Crystal & Space group & System & Theory & Result & observed \\
\hline
K2PdI6 & I4/m & - & r2SCAN+rVV10 & density 4.78 g/cm³; energy above competing phases -1 meV/atom; cohesive energy 2.52 eV/atom & - \\
InI (indium iodide) & Cmcm, orthorhombic & - & DFT-PBE & density 5.12 g/cm³; energy above competing phases -64 meV/atom; cohesive energy 2.30 eV/atom & density 5310 kg/m³, cohesive energy 2.35 eV per atom \\
RbZn2AlAs3 & P42/mmc & - & r2SCAN+rVV10 & density 4.63 g/cm³; energy above competing phases 28 meV/atom; cohesive energy 2.91 eV/atom; states at Fermi level 0.24 per eV per atom & - \\
Ca2Au2O5 & P42/m & - & DFT-PBE & density 7.11 g/cm³; energy above competing phases 67 meV/atom; cohesive energy 4.27 eV/atom & - \\
ZrCl₃ (zirconium chloride) & P1̄, triclinic & - & r2SCAN+rVV10 & density 3.31 g/cm³; energy above competing phases 22 meV/atom & ZrCl3 (phase not stated): density 3 g/cm³ (291 K) \\
chalcopyrite AgInSe₂ & - & - & r2SCAN+rVV10 & density 5.72 g/cm³; energy above competing phases -24 meV/atom; cohesive energy 3.30 eV/atom & density 5.81 g/cm³ (chalcopyrite, X-ray), cohesive energy 3.122 eV per atom (mass spectrometry) \\
Li2NdTl & Fm-3m & - & DFT (r2SCAN) & density 7.11 g/cm³; energy above competing phases -40 meV/atom; states at Fermi level 0.20 per eV per atom & - \\
LiYbAs (lithium ytterbium arsenide) & P6̄m2, hexagonal & - & DFT (r2SCAN) & density 6.95 g/cm³; energy above competing phases 148 meV/atom; cohesive energy 3.22 eV/atom & - \\
BaHgPb & P63/mmc & - & DFT (r2SCAN) & density 8.47 g/cm³; cohesive energy 2.41 eV/atom; states at Fermi level 0.069 per eV per atom & - \\
thortveitite-type O₇Sc₂Si₂ & - & - & DFT (r2SCAN) & density 3.39 g/cm³; energy above competing phases -31 meV/atom; cohesive energy 6.81 eV/atom & density 3.39 g/cm³ \\
intermetallic HfCoInAl₄ & P4/mmm, tetragonal & - & DFT (r2SCAN) & density 6.54 g/cm³; energy above competing phases 65 meV/atom; cohesive energy 4.32 eV/atom; states at Fermi level 0.31 per eV per atom & - \\
Sr₄Fe₃ReO₁₂ (strontium iron rhenium oxide) & Im3̄m, cubic & - & r2SCAN+U & density 6.06 g/cm³ & - \\
BaLu₂CdO₅ (barium lutetium cadmium oxide) & Cmcm, orthorhombic & - & DFT (r2SCAN) & density 8.46 g/cm³; energy above competing phases 25 meV/atom; cohesive energy 5.92 eV/atom & - \\
intermetallic Au₂Be & I4/mmm, tetragonal & - & DFT (r2SCAN) & density 15.55 g/cm³; energy above competing phases -6 meV/atom; cohesive energy 3.67 eV/atom; states at Fermi level 0.23 per eV per atom & - \\
KBiTe₂ (potassium bismuth telluride) & I4/mcm, tetragonal & - & r2SCAN+rVV10 & density 5.76 g/cm³; energy above competing phases 112 meV/atom; cohesive energy 2.74 eV/atom & - \\
GeN₃P & C2/c, monoclinic & - & r2SCAN+rVV10 & density 5.26 g/cm³; cohesive energy 4.72 eV/atom & - \\
K₂Ag₂F₉ (potassium silver fluoride) & C2/m, monoclinic & - & DFT (r2SCAN) & density 3.79 g/cm³; energy above competing phases 67 meV/atom; cohesive energy 2.91 eV/atom & - \\
KSrTaO4 & Cmcm & - & DFT (r2SCAN) & density 6.05 g/cm³; cohesive energy 6.11 eV/atom & - \\
intermetallic Ca₅Pt₂Cd & I4/mcm, tetragonal & - & DFT (r2SCAN) & density 5.24 g/cm³; energy above competing phases -18 meV/atom; states at Fermi level 0.48 per eV per atom & - \\
Fe₂O₃ (iron oxide) & P6/mmm, hexagonal & - & DFT-PBE & density 2.32 g/cm³; energy above competing phases 289 meV/atom; cohesive energy 4.83 eV/atom; states at Fermi level 0.50 per eV per atom & Fe2O3 (R-3c): cohesive energy 2404.3 kJ/mol (standard enthalpy of atomisation at 298 K); Fe2O3 (haematite, R-3c): density 5.3 g/cm³ (specific gravity) \\
C₂HgN₂Pt & P2₁, monoclinic & - & r2SCAN+rVV10 & density 5.99 g/cm³; energy above competing phases 388 meV/atom; cohesive energy 4.97 eV/atom & - \\
GeMn₂O₆Ru & R3̄, rhombohedral & - & r2SCAN+U & density 5.89 g/cm³; energy above competing phases 37 meV/atom; states at Fermi level 0.09 per eV per atom & - \\
Cu₂Cl₃ (copper chloride) & Imm2, orthorhombic & - & DFT (r2SCAN) & density 3.49 g/cm³; energy above competing phases 25 meV/atom; cohesive energy 3.02 eV/atom; states at Fermi level 0.77 per eV per atom & - \\
Cs₂PdI₄ (cesium palladium iodide) & I4/mmm, tetragonal & - & r2SCAN+rVV10 & density 4.26 g/cm³; energy above competing phases 34 meV/atom; cohesive energy 2.80 eV/atom & - \\
Y₇Ir₅Te₈ (yttrium iridium telluride) & Amm2, orthorhombic & - & r2SCAN+rVV10 & density 8.17 g/cm³; energy above competing phases 177 meV/atom; cohesive energy 5.58 eV/atom & - \\
LiV₂O₄ (lithium vanadium oxide) & Cm, monoclinic & - & r2SCAN+U & density 4.08 g/cm³; energy above competing phases 23 meV/atom & - \\
CoTiO2(OH)3 & P1 & - & r2SCAN+rVV10 & density 3.76 g/cm³; energy above competing phases 65 meV/atom; cohesive energy 4.90 eV/atom & - \\
intermetallic Mg₃Au₂Hg & P4/mmm, tetragonal & - & DFT (r2SCAN) & density 10.00 g/cm³; energy above competing phases -5 meV/atom; cohesive energy 2.56 eV/atom; states at Fermi level 0.26 per eV per atom & - \\
LaNi₂Ge₂ (lanthanum nickel germanide) & P4/nmm, tetragonal & - & DFT (r2SCAN) & density 7.81 g/cm³; cohesive energy 4.90 eV/atom; states at Fermi level 0.649 per eV per atom & - \\
Na₂MnP₂ (sodium manganese phosphide) & Ibam, orthorhombic & - & DFT (r2SCAN) & density 2.57 g/cm³; energy above competing phases 164 meV/atom; cohesive energy 2.90 eV/atom; states at Fermi level 0.45 per eV per atom & - \\
Sr₁₃Cu₂S₅ (strontium copper sulfide) & P3m1, trigonal & spin-unpolarized & DFT (r2SCAN) & density 3.20 g/cm³; cohesive energy 3.52 eV/atom; states at Fermi level 0.591 per eV per atom & - \\
Rh₂NbSb (rhodium niobium antimonide) & I4/mmm, tetragonal & - & DFT (r2SCAN) & density 10.79 g/cm³; cohesive energy 5.37 eV/atom; states at Fermi level 0.55 per eV per atom & - \\